With optB88-vdW, we obtain for C15 GdFe2 [#227] a spin moment at the Gd site of 7.26 μB and a spin moment at the Fe site of 1.94 μB.